Simulation summary

When solid Tb(bipy)(hfac)3 (molecular crystal, space group P-1, 4 formula units per primitive cell, an ordered model of a disordered crystal) is calculated with rev-vdW-DF2, the mean Tb–O bond distance is 2.354 angstrom, the mean Tb–N bond distance is 2.516 angstrom, the shortest F···H contact between neighbouring molecules is 2.38 angstrom, the shortest F···C contact between neighbouring molecules is 3.01 angstrom, the shortest N···C contact between neighbouring molecules is 3.24 angstrom and the shortest Tb···F contact between neighbouring molecules is 4.25 angstrom.